With rVV10, we obtain for rhombohedral NbSeSH in R3m, rhombohedral (1 + 1 superlattice) a volume of 16 Å³/atom.
Calculations on hexagonal Hf₆FeSe₂ (hafnium iron selenide) in P6̄2m, hexagonal with DFT-PBEsol yield a formation energy of -0.7 eV/atom.
With MACE-MPA-0+D3(BJ) (machine-learned potential), we obtain for monoclinic CsGdSeS in P2/c, monoclinic (2 + 2 superlattice) a shear modulus (Hill average) of 23.71 GPa, a Young's modulus (Hill average) of 58.90 GPa, a Poisson's ratio (Hill average) of 0.242, a longitudinal speed of sound in a polycrystal of 3.590 km/s, a transverse speed of sound in a polycrystal of 2.094 km/s and an elastic Debye temperature of 220.6 K.
With DFT-r2SCAN, we obtain for tetragonal ordered Si₀.₅Sn₀.₂₅Ge₀.₂₅ in P4̄m2, tetragonal (3 + 3 superlattice) a volume of 24 Å³/atom.